DFT results

## Ti₃CrIr₂ in Cmmm
r2SCAN meta-GGA results
worst-axis ρ0λ: 33.2 ×10⁻¹⁶ Ω m²

## NbVSi in Pnma
r2SCAN meta-GGA results
electric field gradient Vzz at Nb: 1.91 ×10²¹ V/m²
EFG asymmetry parameter η at the Nb site: 0.19
Nb quadrupolar coupling magnitude: 14.8 MHz
highest ν_NQR(Nb): 2.46 MHz
electric field gradient Vzz at V: -2.86 ×10²¹ V/m²
EFG asymmetry parameter η at the V site: 0.13

## Hf₃MnIr₂ in Cmmm
r2SCAN meta-GGA results
reflectivity at 450 nm: 51 %
reflectivity at 550 nm: 52 %
reflectivity at 633 nm: 51 %
reflectivity at 650 nm: 51 %

## Pd₇P₃ in R3̄
r2SCAN meta-GGA results
unscreened plasma energy of the conduction electrons: 2.94 eV
minimum Drude plasma frequency over polarization directions: 2.88 eV
energy of the lowest plasmon mode: 18.44 eV
plasmonic quality factor −ε1/ε2 at 633 nm: 0.20
solar absorptance of an opaque sample: 43 %
visible light transmittance of a 10 nm film: 32 %

## Sc₄MgIr₂Cu in R3̄m
r2SCAN meta-GGA results
absorptive part of the interband relative permittivity at 0.5 eV: 55
absorptive part of the interband relative permittivity at 0.75 eV: 40
absorptive part of the interband relative permittivity at 1 eV: 30
absorptive part of the interband relative permittivity at 1.25 eV: 17
absorptive part of the interband relative permittivity at 1.5 eV: 11
absorptive part of the interband relative permittivity at 2 eV: 12

## As₅Se₈ in F4̄3m
r²SCAN+rVV10 results
real part ε1 of the complex permittivity for 633 nm light: 12
imaginary part of the dielectric constant at a wavelength of 633 nm: 12

## MnAg₃Au₆ in P1̄
r2SCAN meta-GGA results
Fermi-level density of states g(EF) in the presence of SOC: 0.29 per eV per atom

## Ba₂InBiO in P2₁/m
r²SCAN+rVV10 results
calculated band gap Eg: 0.29 eV

## CsRb₃Mg₂Pb₂ in Pm
r²SCAN + spin-orbit coupling results
spin-orbit-induced spin splitting in the valence band: 28 meV
SOC-induced conduction-band spin splitting: 14 meV
conduction-band spin-splitting coefficient α: 0.76 eV Å

## BaSeO3 in Pnma
r²SCAN shifted to the HSE06 gap results
long-wavelength refractive index: 1.82
electronic dielectric constant: 3.31
optical constant n at 589 nm: 1.85
Δn(λ → ∞): 0.065
589 nm birefringence: 0.070
νd: 41

## RuRhSb₆ in C2/m
r²SCAN+rVV10 results
worst-axis ρ0λ: 52.4 ×10⁻¹⁶ Ω m²

## Ag₂HgGeTe₂Se₂ in C2
r²SCAN+rVV10 results
B/G ratio: 2.60
longitudinal wave velocity: 2.73 km/s
transverse acoustic velocity: 1.38 km/s
mean sound velocity vm: 1.54 km/s
Debye characteristic temperature: 151 K
minimal lattice thermal conductivity (k_min): 0.33 W/mK

## C₈H₄N₂O₂ in P2₁/c
r²SCAN+rVV10 results
electron DOS mass mde: 12 m_e
effective DOS Nc (T = 300 K): 1e+21 cm^-3
energy of the next conduction band above the lowest one: 0.00 eV
hole eff. mass: 2.1 m_e
density-of-states mass md* for holes: 2.5 m_e
effective density of states in the valence band at 300 K: 9.6e+19 cm^-3

## BaAl₂O₄ in Ama2
r2SCAN meta-GGA results
a-axis hole mass mh,a: 1.2 m_e
effective mass of holes in the b direction: 1.5 m_e
hole mass parallel to the c-axis: 8.6 m_e

## CaLa₃S₄ in Pm3̄m
r²SCAN+rVV10 results
plasma frequency: 4.97 eV
Fermi velocity vF (rms): 7.48 ×10⁵ m/s
ρ0λ product: 15.3 ×10⁻¹⁶ Ω m²

## BaAu2Bi2 in P4/nmm
r²SCAN+rVV10 results
absorptive part of the interband relative permittivity at 0.5 eV: 22
absorptive part of the interband relative permittivity at 0.75 eV: 21
absorptive part of the interband relative permittivity at 1 eV: 19
absorptive part of the interband relative permittivity at 1.25 eV: 19
absorptive part of the interband relative permittivity at 1.5 eV: 19
absorptive part of the interband relative permittivity at 2 eV: 19

## La3Pd2Au9 in Immm
r2SCAN meta-GGA results
real part ε1 of the complex permittivity for 633 nm light: -1.3
imaginary part of the dielectric constant at a wavelength of 633 nm: 14

## In₂ZrF₁₁ in Ibam
r²SCAN shifted to the HSE06 gap results
index of refraction for a-polarized light (589 nm): 1.58
refractive index n along [010] at λ = 589 nm: 1.87
index of refraction along c at a wavelength of 589 nm: 1.49

## Mg₁₄GaSi in P6̄m2
r2SCAN meta-GGA results
⟨V_Bader⟩(Mg): 11.8 Å^3
⟨V_Bader⟩(Ga): 44.5 Å^3
⟨V_Bader⟩(Si): 48.9 Å^3

## Na₃Cu₃P₂ in R3̄m
r2SCAN meta-GGA results
distance between the nearest copper and phosphorus atoms: 2.24 Å
distance between the nearest sodium and phosphorus atoms: 2.91 Å
smallest sodium–sodium separation d_min: 3.30 Å

## UOCl4 in I4/m
r²SCAN+rVV10 results
incompressibility: 22 GPa

## K₂VF₅ in Immm
r²SCAN+U results
elastic stiffness constant C44: 7.1 GPa
elastic stiffness constant C55: 9.1 GPa
elastic stiffness constant C66: 34.1 GPa

## AcZn2VN4 in I-42m
r2SCAN meta-GGA results
calculated band gap Eg: 1.44 eV

## LaRhGa₂ in Cmmm
r2SCAN meta-GGA results
5d orbital population per La atom (occupied states): 2.0
normalized first moment of the occupied La 5d projected density of states about EF: -2.23 eV
4f orbital population per La atom (occupied states): 0.2
normalized first moment of the occupied La 4f projected density of states about EF: -1.47 eV
4d orbital population per Rh atom (occupied states): 8.3
normalized first moment of the occupied Rh 4d projected density of states about EF: -2.50 eV